Calculated properties

crystal & symmetry & theory & result \\
\hline
trigonal VHgCl2 & P-3m1, no. 164 & r2SCAN+U+rVV10 & hole effective mass in the ab plane 0.47 mₑ; mh* along c 14 mₑ \\
orthorhombic V2Nb3B6 & Cmmm, no. 65 & r2SCAN & small-sphere absorption in water over the 400–700 nm range 13 μm²/μm³; small-sphere absorption in water over the 700–1350 nm range 4.9 μm²/μm³ \\
trigonal Zn6CuZr2 & P-3m1, no. 164 & r2SCAN & G 30.5 GPa; E 83.9 GPa; negative ratio of transverse to axial strain 0.38; mass per unit volume 7.53 g/cm3; K 112 GPa; AU 3.9 \\
tetragonal PdV2TiN & P4/mmm, no. 123 & r2SCAN & logarithmic volume derivative of the magnetic moment 1.80; K 198 GPa \\
tetragonal AuCo2Hf3 & P4/mmm, no. 123 & r2SCAN & theoretical Eg 0.0 eV \\
tetragonal MgSr2Ba & P4mm, no. 99 & r2SCAN & minimum Sr–Mg interatomic distance 3.62 Å; minimum Ba–Mg interatomic distance 3.78 Å; Sr–Sr nearest-neighbor distance 4.31 Å \\
Ti4Co3 & R-3 & r2SCAN & minimum Ti–Co interatomic distance 2.57 Å; Ti–Ti nearest-neighbor distance 2.62 Å \\
tetragonal Co4Hf4Si7 & I4/mmm, no. 139 & r2SCAN & average Bader charge of Hf 1.44 e; average Bader charge of Co -0.67 e; average Bader charge of Si -0.44 e \\